HSE06 hybrid DFT run on Na₈ZnMn₂O₃F₈ (No. 156) finished: V/N = 13 Å^3/atom
r2SCAN meta-GGA run on Ra₄ThMo₂O₁₂ (No. 166) finished: V/N = 16 Å^3/atom